Calculated properties

compound & space group & case & functional & remark & classical electron-capture energy barrier from the crossing of the configuration-coordinate curves, initial charge -3 [eV] & Marcus electron-capture barrier, q = -3 [eV] \\
\hline
monoclinic HfO2 & P21/c & Mo on Hf's site, net spin 1 μB at charge -3 and 0 μB at charge -4, in a metastable form at charge -3 & hybrid DFT (HSE06) & one charge is never the lowest (negative U); such barriers missed their lab check, and real ones can be far lower & 0.17 & 0.17 \\